* monoclinic Hf3Zr3SiC2N3 (Cm, No. 8), (010) facet, 10.0 Å film: PBEsol mean NN distance 2.180 Å, extent of the slab's atomic coordinates along the surface normal 8.409 Å, shortest nearest-neighbor distance 2.096 Å
* α-PbO2-type germanium dioxide, silver substituting for germanium, 25% Ag: PBE+D3 (remark: doubtful: the moment doesn't fit the electron count, so bands are partly filled on this k-mesh) net μ_spin per cell 0.868 μB, largest atomic spin magnetic moment 0.286 μB